Computed values

Within DD-r²SCAN, interstitial H in 4H-SiC (P63mc) (net spin 0 μB at charge +1 and 1 μB at charge 0) (remark: one charge is never the lowest (negative U); one vibration describes it poorly; such values missed their lab check) is found to have a dimensionless Huang–Rhys coupling constant S for the defect relaxing in charge state +1 from its charge 0 geometry of 17, an accepting-mode phonon energy ħΩ for charge state +1, along the +1/0 configuration coordinate of 153 meV and an accepting-mode phonon energy ħΩ for charge state 0, along the +1/0 configuration coordinate of 73 meV.
Within DFT (r2SCAN), osmium substituting for hafnium in baddeleyite-type HfO2 (total magnetization (μB): 0 for q = -2, 1 for q = -3) (remark: a lower electronic state was found; one charge is never the lowest (negative U); one vibration describes it poorly; such values missed their lab check) is found to have a dimensionless Huang–Rhys coupling constant S for the defect relaxing in charge state -2 from its charge -3 geometry of 88, an accepting-mode phonon energy ħΩ for charge state -2, along the -2/-3 configuration coordinate of 21 meV and an accepting-mode phonon energy ħΩ for charge state -3, along the -2/-3 configuration coordinate of 21 meV.
Hf on In's site next to a vacancy of O in InGaZnO4 (P2/m) (with its cations ordered, on the In site with 6 O neighbours at a mean 2.19 Å and the O site with 3 In + 1 Zn neighbours at a mean 2.12 Å, net spin 1 μB at charge +2 and 0 μB at charge +1, in a metastable form at charge +2) was studied in DD-r²SCAN (remark: one charge is never the lowest (negative U); the pair isn't bound at some charges; one vibration describes it poorly; such values missed their lab check), where its dimensionless Huang–Rhys coupling constant S for the defect relaxing in charge state +2 from its charge +1 geometry equals 61, its accepting-mode phonon energy ħΩ for charge state +2, along the +2/+1 configuration coordinate equals 19 meV, its dimensionless Huang–Rhys coupling constant S for the defect relaxing in charge state +1 from its charge +2 geometry equals 46, its accepting-mode phonon energy ħΩ for charge state +1, along the +2/+1 configuration coordinate equals 19 meV and its PL FWHM (0 K, hole capture, initial charge +1) equals 0.44 eV.
Within hybrid DFT (HSE06), copper at an interstitial site in alpha-quartz SiO2 (#154) (total magnetization (μB): 0 for q = +1, 1 for q = 0) (remark: one charge is never the lowest (negative U); one vibration describes it poorly; from an extrapolated curve; such values missed their lab check) is found to have a dimensionless Huang–Rhys coupling constant S for the defect relaxing in charge state 0 from its charge +1 geometry of 91.
Germanium substituting for nitrogen in wurtzite AlN (#186) (total magnetization (μB): 2 for q = +3, 3 for q = +2) was studied in DD-r²SCAN (remark: one charge is never the lowest (negative U); one vibration describes it poorly; such values missed their lab check), where its dimensionless Huang–Rhys coupling constant S for the defect relaxing in charge state +3 from its charge +2 geometry equals 25, its accepting-mode phonon energy ħΩ for charge state +3, along the +3/+2 configuration coordinate equals 38 meV, its dimensionless Huang–Rhys coupling constant S for the defect relaxing in charge state +2 from its charge +3 geometry equals 53, its accepting-mode phonon energy ħΩ for charge state +2, along the +3/+2 configuration coordinate equals 50 meV and its full width at half maximum of the emission band at 0 K for electron capture at charge +3 equals 0.51 eV.
Within DFT (r2SCAN), bromine substituting for oxygen in α-Al2O3 (total magnetization (μB): 0 for q = +1, 1 for q = 0) (remark: one charge is never the lowest (negative U); one vibration describes it poorly; one charge would lose its carrier to a band; from an extrapolated curve; such values missed their lab check) is found to have a dimensionless Huang–Rhys coupling constant S for the defect relaxing in charge state 0 from its charge +1 geometry of 64.
Within DFT (r2SCAN), a native silicon interstitial in beta-Si3N4 (#176) (total magnetization (μB): 0 for q = 0, 1 for q = -1) (remark: the spin is unsure; a lower electronic state was found; one vibration describes it poorly; such values missed their lab check) is found to have a dimensionless Huang–Rhys coupling constant S for the defect relaxing in charge state 0 from its charge -1 geometry of 32, an accepting-mode phonon energy ħΩ for charge state 0, along the 0/-1 configuration coordinate of 34 meV, a dimensionless Huang–Rhys coupling constant S for the defect relaxing in charge state -1 from its charge 0 geometry of 44, an accepting-mode phonon energy ħΩ for charge state -1, along the 0/-1 configuration coordinate of 29 meV and a PL FWHM (0 K, hole capture, initial charge -1) of 0.42 eV.
Arsenic substituting for oxygen in β-Ga2O3 (#12) (3-fold Ga-coordinated O site, mean distance 1.91 Å, total magnetic moment 0 μB for q = +1 and 1 μB for q = 0, metastable configuration for q = +1) was studied in DFT (r2SCAN) (remark: a lower electronic state was found; one charge is never the lowest (negative U); one vibration describes it poorly; from an extrapolated curve; such values missed their lab check), where its dimensionless Huang–Rhys coupling constant S for the defect relaxing in charge state 0 from its charge +1 geometry equals 48.
Rhodium at an interstitial site in hexagonal GaN (total magnetization (μB): 2 for q = +1, 1 for q = 0) was studied in DFT (r2SCAN) (remark: one vibration describes it poorly; such values missed their lab check), where its dimensionless Huang–Rhys coupling constant S for the defect relaxing in charge state +1 from its charge 0 geometry equals 27, its accepting-mode phonon energy ħΩ for charge state +1, along the +1/0 configuration coordinate equals 21 meV, its accepting-mode phonon energy ħΩ for charge state 0, along the +1/0 configuration coordinate equals 19 meV and its PL FWHM (0 K, hole capture, initial charge 0) equals 0.29 eV.
Within HISS, a vacancy of In in bixbyite In2O3 (Ia-3) (on the In site with 6 O neighbours at a mean 2.19 Å, net spin 0 μB at charge -1 and 1 μB at charge -2, in a metastable form at charge -1) (remark: one charge is never the lowest (negative U); a lower electronic state was found; one vibration describes it poorly; from an extrapolated curve; such values missed their lab check) is found to have a dimensionless Huang–Rhys coupling constant S for the defect relaxing in charge state -2 from its charge -1 geometry of 95.
Li on Zr's site in monoclinic ZrO2 (P21/c) (net spin 0 μB at charge -1 and 1 μB at charge -2) was studied in DD-r²SCAN (remark: one charge is never the lowest (negative U); one vibration describes it poorly; from an extrapolated curve; such values missed their lab check), where its dimensionless Huang–Rhys coupling constant S for the defect relaxing in charge state -1 from its charge -2 geometry equals 30 and its dimensionless Huang–Rhys coupling constant S for the defect relaxing in charge state -2 from its charge -1 geometry equals 110.